DFT results

1. N₄OSSi₄ [Cm, no. 8]: PBE a 5.507 Å, cell length b 9.525 Å, c 4.872 Å
2. CuPt-ordered AsIn₂P: PBEsol a 4.231 Å, c 20.74 Å, density 5.199 g/cc, mean nearest-neighbour (NN) spacing 2.570 Å, shortest interatomic distance 2.548 Å